{"formula": "Al3 Ge3 Ni4 Ru2", "sg": "I4/mmm", "xc": "SOGGA", "average volume per atom [Å3/atom]": 12.3}
{"formula": "Hf1 In1 Nb1 Zn1", "sg": "P4mm", "xc": "PET-OMAD-S (machine-learned potential)", "VRH shear modulus G [GPa]": 50.14, "modulus of elasticity (Hill average) [GPa]": 132.3, "elastic tensor component C11 [GPa]": 189.5, "elastic tensor component C12 [GPa]": 74.07, "elastic tensor component C13 [GPa]": 100.7, "elastic tensor component C33 [GPa]": 167.9}
{"formula": "N1 Zr2", "sg": "P4_2/mnm", "case": "in the Ti2N lattice", "xc": "r²SCAN+SOC", "electronic density of states near the Fermi level (within about 0.2 eV) [states/eV per atom]": 0.503}
{"formula": "Hf2 S6 Sn1", "sg": "P-3m1", "case": "under 1 GPa", "xc": "HSE06+D3", "remark": "without LO-TO splitting", "highest optical phonon frequency at Γ [1/cm]": 376}